GaBaSiF [No. 129], on the lattice of BaAlSiF by SCAN+rVV10 (remark: doubtful) → electronic DOS in a window of about ±0.2 eV centered on the Fermi energy 0.115 states/eV per atom
Pd3Au3In2 [Pmmm], -0.5% uniaxial strain along [001] by AM05 (remark: doubtful: the k-mesh, or the interpolation on it, may be too coarse) → electronic DOS in a window of about ±0.2 eV centered on the Fermi energy 0.379 states/eV per atom
HgTiS₂ [No. 166] by vdW-DF-cx (remark: doubtful: it relaxed to a cell whose proportions differ from the given one's by over 8%) → electronic DOS in a window of about ±0.2 eV centered on the Fermi energy 0.225 states/eV per atom, average electron speed at the Fermi level 3.188 10⁵ m/s
Ga₂Ag₃Ni₃ [No. 47] by DFT-LDA → electronic DOS in a window of about ±0.2 eV centered on the Fermi energy 0.443 states/eV per atom
Au₆MnHf [No. 12] by HSEsol → electronic DOS in a window of about ±0.2 eV centered on the Fermi energy 0.260 states/eV per atom, spin polarization near EF 3.96 %, max. atomic spin moment ms 4.574 μ_B
WRu [Imma] by DFT (r2SCAN) → electronic DOS in a window of about ±0.2 eV centered on the Fermi energy 0.980 states/eV per atom, average electron speed at the Fermi level 3.425 10⁵ m/s
BiHf₂Sb₃ [No. 42] by MS1 → electronic DOS in a window of about ±0.2 eV centered on the Fermi energy 0.281 states/eV per atom
SnAl₂Co₂ [No. 164], on the lattice of Co2Al2Ge by WC → electronic DOS in a window of about ±0.2 eV centered on the Fermi energy 0.557 states/eV per atom
Pt₃TiTa₄ [No. 65] by DFT-LDA → electronic DOS in a window of about ±0.2 eV centered on the Fermi energy 0.782 states/eV per atom
Hf₂O₃ [No. 12] by DFT (PBEsol) → electronic DOS in a window of about ±0.2 eV centered on the Fermi energy 0.360 states/eV per atom
SnAgGe₂Te₄ [No. 10], -0.75% uniaxial strain along [010] by DFT (r2SCAN) → electronic DOS in a window of about ±0.2 eV centered on the Fermi energy 0.415 states/eV per atom
Ru₂NdAsP [No. 107] by DFT (PBEsol) (remark: doubtful) → electronic DOS in a window of about ±0.2 eV centered on the Fermi energy 1.939 states/eV per atom
CuAl [R-3m] by DFT (PBEsol) → electronic DOS in a window of about ±0.2 eV centered on the Fermi energy 0.328 states/eV per atom, average electron speed at the Fermi level 9.237 10⁵ m/s, energy relative to the Cmcm phase 72.31 meV atom⁻¹
SnInMgSb [No. 99], on the lattice of MgInSnBi by DFT (PBEsol) (remark: doubtful) → electronic DOS in a window of about ±0.2 eV centered on the Fermi energy 0.413 states/eV per atom
CrIrGa [P3m1] by DFT (r2SCAN) → electronic DOS in a window of about ±0.2 eV centered on the Fermi energy 0.563 states/eV per atom, spin polarization near EF 69.55 %, VRH shear modulus G 59.46 GPa, modulus of elasticity (Hill average) 161.0 GPa, C11 306.0 GPa, C12 170.6 GPa
InCuSn8 [C222], on the lattice of CuAuSn8 by DFT (r2SCAN) (remark: doubtful) → electronic DOS in a window of about ±0.2 eV centered on the Fermi energy 0.439 states/eV per atom
Ni₃Pt₂Mo₃Mn₂ [No. 123], +2% biaxial strain in the (110) plane, other dimensions held by BEEF-vdW → electronic DOS in a window of about ±0.2 eV centered on the Fermi energy 0.837 states/eV per atom, spin polarization near EF -6.98 %, max. atomic spin moment ms 3.564 μ_B
Ti5Ga2N3 [R-3m], at 2 GPa by DFT (PBEsol) → electronic DOS in a window of about ±0.2 eV centered on the Fermi energy 0.507 states/eV per atom
Mg2ScAs2 [P-3m1], -3% biaxial strain in the (10-10) plane, other dimensions held by SG4 → electronic DOS in a window of about ±0.2 eV centered on the Fermi energy 0.419 states/eV per atom
HgSnPb₂S₄ [No. 10] by DFT-LDA → electronic DOS in a window of about ±0.2 eV centered on the Fermi energy 0.110 states/eV per atom
Sn₂Ga₄FeSc₂ [No. 139] by hybrid DFT (HSE06) → electronic DOS in a window of about ±0.2 eV centered on the Fermi energy 0.197 states/eV per atom
MoW [P4/nmm] by DFT-LDA → electronic DOS in a window of about ±0.2 eV centered on the Fermi energy 0.551 states/eV per atom, average electron speed at the Fermi level 4.972 10⁵ m/s
Y₃O [No. 182] by DFT (r2SCAN) → electronic DOS in a window of about ±0.2 eV centered on the Fermi energy 1.199 states/eV per atom, VRH shear modulus G 38.17 GPa, modulus of elasticity (Hill average) 96.22 GPa, C11 117.2 GPa, C12 49.07 GPa, C13 35.71 GPa
Nb₆Si₂BC [No. 12] by DFT (PBEsol) → electronic DOS in a window of about ±0.2 eV centered on the Fermi energy 0.404 states/eV per atom
LaPtGaN [P4/nmm], +2.4% uniaxial strain along [100], other dimensions held by optB88-vdW → electronic DOS in a window of about ±0.2 eV centered on the Fermi energy 0.333 states/eV per atom
CuNi₂Ru₃ [No. 156] by SCAN → electronic DOS in a window of about ±0.2 eV centered on the Fermi energy 0.983 states/eV per atom
RhCoNb₆ [No. 200] by hybrid DFT (HSE06) → electronic DOS in a window of about ±0.2 eV centered on the Fermi energy 0.370 states/eV per atom
Ni₂B [No. 140] by mBEEF → electronic DOS in a window of about ±0.2 eV centered on the Fermi energy 0.567 states/eV per atom
Mg2ScIn3 [Cmmm], on the lattice of Mg2YIn3 by DFT (r2SCAN) → electronic DOS in a window of about ±0.2 eV centered on the Fermi energy 0.450 states/eV per atom
AgPtF₆ [No. 148], at 4 GPa by DFT (PBEsol) (remark: doubtful: a missing or small moment may come from starting with too little spin, or none) → electronic DOS in a window of about ±0.2 eV centered on the Fermi energy 0.922 states/eV per atom
VPt3 [Pm-3m], +3% biaxial strain in the (001) plane by WC → electronic DOS in a window of about ±0.2 eV centered on the Fermi energy 1.106 states/eV per atom, spin polarization near EF 74.24 %, max. atomic spin moment ms 1.360 μ_B; vs experimental value: unstrained VPt3 (phase not stated): ordered moment 1 μB (for V, 1.7 K, atomically ordered)
NiPtFe₃Mn [No. 25], at 2.5 GPa by DFT (r2SCAN) → electronic DOS in a window of about ±0.2 eV centered on the Fermi energy 0.554 states/eV per atom, spin polarization near EF -45.04 %, max. atomic spin moment ms 3.378 μ_B